Simulation summary

r2SCAN+rVV10 gives a free-standing Hf$_{0.5}$Zr$_{0.5}$O$_{2}$ slab (parent phase: monoclinic P21/c, orientation: (100), cation layers: 6) (alternating Hf and Zr planes, 2 H$_{2}$O adsorbed per 27 Å² cell on each surface) (remark: not checked against measurements) an in-plane surface stress τ in the direction of the 5.21 Å cell vector (positive in tension) of 0.49 N/m, an in-plane surface stress normal to the 5.21 Å lattice vector (positive = tensile) of -1.17 N/m and a shear surface stress along the 5.21 Å cell edge (absolute value) of 0.00 N/m. DFT-HSE06 gives polar orthorhombic (Pca21) ZrO2 with uncompensated vacancies on 4.69% of the O sites (stress-free, Zr32O61 cell) (remark: not checked against measurements) a B$_{H}$ of 198 GPa and a G$_{H}$ of 105 GPa. scalar-relativistic r2SCAN gives a pair of neutral Na and S atoms in vacuum (lowest state found, φ defined by V(r) = (Z_1Z_2e²/4πε_0r)φ(r)) (remark: not checked against measurements) a screening function Φ(R = 1.5 Å) of 0.00353, a screening function Φ(R = 1.6 Å) of 0.00215, a screening function Φ(R = 1.8 Å) of 0.000140, a screening function Φ(R = 2 Å) of -0.00110 and a screening function Φ(R = 2.2 Å) of -0.00201. harmonic transition-state theory on r2SCAN+rVV10//rev-vdW-DF2 gives the reaction CH3CNCH3* → CH3NCCH2* + H* on Cu(111) (remark: the same calculation in rev-vdW-DF2 missed its lab check on barriers) a log10(k$_{1}$/s⁻¹), forward step, T = 200 °C of -1.5, a log10(k$_{1}$/s⁻¹), forward step, T = 300 °C of 0.8, a log10(k$_{1}$/s⁻¹), forward step, T = 400 °C of 2.5 and a lg(k$_{rev}$/s⁻¹) at 300 °C, site-normalised, unit coverages of 6.4. r2SCAN+rVV10 predicts that Mg-Ge co-doped wurtzite GaN with 16.7% Mg and 16.7% Ge on the cation sites (stress-free, Ga$_{32}$Mg$_{8}$Ge$_{8}$N$_{48}$ SQS supercell, one configuration) (remark: not checked against measurements) has an electromechanical coupling factor kt² of 2.3 %. DFT-r2SCAN gives AlN in P63mc (wurtzite structure, in tension along [2-1-13], other stresses relaxed) a transverse strain ε_[01-10] under an applied tensile strain of 26.2% of -0.9 %. HSE06 on r2SCAN geometries gives an In atom (bonded to 5 O; to 6 O without the defect; 2.32 Å from the defect) at an O vacancy holding one H (charge +1; as H on metal; the missing O was bonded to 1 In and 3 Zn; nearest metals Zn at 1.9 Å, Zn at 2.0 Å, In at 2.3 Å, Zn at 2.4 Å and Zn at 3.1 Å) in amorphous In-Zn oxide (In:Zn = 1:3) (remark: such values missed their lab check, which had only other elements; a learned potential made the glass) a ¹¹⁵In quadrupolar coupling constant C_Q of 215 MHz. DFT-r2SCAN predicts that Co on C's site in W2C in P-31m (the lowest of the inequivalent sites, rich limits set by the pure elements or spontaneous vacancies, ignoring other compounds) (remark: not checked against measurements) has a solution energy of Co under W-rich conditions, relative to bulk Co of 3.44 eV and a solution energy of Co under C-rich conditions, relative to bulk Co of 3.52 eV. ωB97M-V//ωB97X-D3(BJ) predicts that gaseous Co(O2CH)2⁺ (triplet, cation of: bis(formato)cobalt) has an electronic spin-state splitting E$_{quintet}$ − E$_{triplet}$ of 0.52 eV. ωB97M-V//ωB97X-D3(BJ) gives gaseous PtF6 a ground-state spin degeneracy 2S+1 of 3. r2SCAN-D4//ωB97X-D3(BJ) gives the gas-phase dissociative ionization e⁻ + Mo(iPrCp)H2 → MoH2 + iPrCp⁺ (rearranged) + 2 e⁻ (remark: not checked against measurements) a reaction threshold energy from thermochemistry at 0 K of 10.26 eV. rev-vdW-DF2 predicts that the reaction CO2* → CO* + O* on Ir(111) precovered with 5.8 O per nm² (1.03 nm² cell) (remark: the barrier may be too high, as the path starts above the reactants' lowest state) has a stretched O-C bond length in the TS geometry (bond breaking) of 1.81 Å, an absolute value of the transition-state imaginary frequency, frozen slab of 360 cm⁻¹, a net charge on the adsorbate at the saddle point (Bader partitioning) of -0.69 e and a ZPE correction to the forward barrier of -0.06 eV. DFT-r2SCAN gives the Si-Zr pair (Si$_\text{Hf}$–Zr$_\text{Hf}$) in monoclinic HfO$_{2}$ in P2$_{1}$/c (charge 0, C1 symmetry, local vibrational mode: the 2nd highest of 2, mainly a stretch of O-Si) (remark: its lab check passed, but had no case like this; the structure may be metastable in r2SCAN; may lie within the host's longitudinal optical band) a mode frequency (harmonic) of 862 cm⁻¹, a harmonic frequency with the defect's ²⁸Si replaced by ³⁰Si of 855 cm⁻¹ and a harmonic wavenumber after ¹⁶O → ¹⁸O isotopic substitution of one oxygen atom 1.66 Å from the defect's silicon of 836 cm⁻¹. r2SCAN+rVV10//rev-vdW-DF2 predicts that BO adsorbed on Si-terminated TaSi2(10-12) (remark: the same calculation in rev-vdW-DF2 missed its lab check) has a formation energy (gas-phase references: BH$_{3}$, H$_{2}$O, H$_{2}$) of -1.82 eV. r2SCAN with semicore states predicts that an O atom (bonded to 1 In and 3 Zn at 1.94 to 2.37 Å) in amorphous mixed oxide of indium, gallium and zinc in the atomic proportions 1:2:1 (pristine, quenched model 2) (remark: such values missed their lab check; a learned potential made the glass) has an electric quadrupole coupling constant C_Q of the O-17 nucleus of -2.97 MHz. r2SCAN+rVV10//rev-vdW-DF2 predicts that the reaction CH3NCH2* → CH2NCH2* + H* on Si-terminated tetragonal MoSi2(112) (remark: the same calculation in rev-vdW-DF2 missed its lab check) has a reaction barrier measured from the adsorbed reactant of 0.77 eV and an E$_{TS}$ relative to the gas-phase reactant of -1.06 eV.